DFT results

ordered Cd0.5Hg0.5Te (space group P-4m2, No. 115) (+2% equibiaxial strain in (100)) was studied in RPBE, where its calculated band gap Eg equals 0.0 eV.
the yttrium scandium indium nitride YSc4InN6 (space group C2/m, No. 12) (+2.4% equibiaxial strain in (001)) was studied in r2SCAN meta-GGA (remark: doubtful), where its total energy per atom referenced to zero strain equals 18.35 meV per atom.
InGaSbAs (space group P3m1, No. 156) was studied in DFT (PBEsol), where its volume equals 28 Å³ per atom.
the titanium platinum nickel silicide Ti2PtNiSi4 (space group Pm, No. 6) (-0.8% equibiaxial strain in (001)) was studied in DFT (PBE), where its volume equals 15 Å³ per atom.
W2MoO9 (space group Cmmm) was studied in PET-OMAD-S (machine-learned potential), where its volume equals 15 Å³ per atom.
Within DFT (PBE), the tantalum tungsten carbide TaWC (space group C2/m, No. 12) (-1.2% equibiaxial strain in (001)) is found to have a mean density of states in a window of roughly ±0.2 eV centred on EF of 0.360 states/eV per atom, a total energy per atom referenced to zero strain of 8.004 meV per atom and a mean biaxial stress (tension positive) of -7.820 GPa.
Within r2SCAN+rVV10, the Fe-Ru compound FeRu (space group P4/mmm, No. 123) (-0.5% [100] uniaxial strain) (remark: doubtful) is found to have a volume of 12 Å³ per atom.
Within MACE-MPA-0 (machine-learned potential), VSi4C4Sn (space group Imm2, No. 44) is found to have a volume of 13 Å³ per atom.